At the r2SCAN+rVV10 level, Tl2(IO3)I [C2/m] shows a computed band gap of 2.0 eV.